formula & space group & method & result \\
\hline
CuGePSe & Pca21 & the study of doping limits (r2SCAN, against HSE06's band edges) & p-type doping limit above the VBM -0.47 eV; CBM energy minus n-type Fermi-level pinning energy 0.26 eV \\
KDySe2 & R-3m & the study of doping limits (r2SCAN+rVV10, against HSE06's band edges) & p-type doping limit above the VBM -0.20 eV; CBM energy minus n-type Fermi-level pinning energy -0.76 eV; higher of the two doping limits, each measured into the gap from its band edge -0.20 eV \\
tetragonal ordered Ga0.5Al0.5Sb & No. 122 & the study of doping limits (r2SCAN+rVV10, against HSE06's band edges) & p-type doping limit above the VBM -0.66 eV; CBM energy minus n-type Fermi-level pinning energy 0.09 eV \\
orthorhombic CsAlSb4 & No. 62 & the study of doping limits (r2SCAN, against HSE06's band edges) & p-type doping limit above the VBM -0.14 eV; CBM energy minus n-type Fermi-level pinning energy -0.60 eV \\
tetragonal CaSnSe2 & No. 141 & the study of doping limits (r2SCAN+rVV10, against HSE06's band edges) & p-type doping limit above the VBM -0.98 eV; CBM energy minus n-type Fermi-level pinning energy 0.69 eV \\
monoclinic AgNb3O8 & No. 15 & the study of doping limits (r2SCAN, against HSE06's band edges) & p-type doping limit above the VBM 0.72 eV; CBM energy minus n-type Fermi-level pinning energy 1.23 eV \\
Si3P2S3 & Fm-3m & the study of doping limits (r2SCAN, against HSE06's band edges) & p-type doping limit above the VBM 0.88 eV; CBM energy minus n-type Fermi-level pinning energy -0.38 eV \\
monoclinic HfSn3O8 & No. 10 & the study of doping limits (r2SCAN, against HSE06's band edges) & p-type doping limit above the VBM 0.66 eV; CBM energy minus n-type Fermi-level pinning energy -1.46 eV \\